With r2SCAN+rVV10, we obtain for the reaction WCl5 → WCl4* + Cl* on amorphous Al$_2$O$_3$ with 7.2 OH/nm² (1.11 nm² supercell) (remark: an unconfirmed saddle; one patch of a glass that a learned potential made; other bonds change too; the slab has a lower form) a W–O separation at the saddle point for the bond that forms of 1.75 angstrom, a Cl–Al separation at the saddle point for the bond that forms of 2.28 angstrom, a d$_{TS}$(W–Cl) of the bond cleaved in the reaction of 3.44 angstrom and a TS imaginary frequency (lower bound) of 38 cm^-1.